Q: What does vdW-DF-cx give for C₂H₃AuClN (space group P2₁/m, monoclinic) (remark: doubtful: it includes the strain energy of another functional's geometry)?
A: The heat of formation is -0.01 eV/atom.

Task: estimate the TM result for Pb7HgSe7Te (space group P3m1) (remark: doubtful: it includes the strain energy of another functional's geometry).
Answer: heat of formation -0.29 eV/atom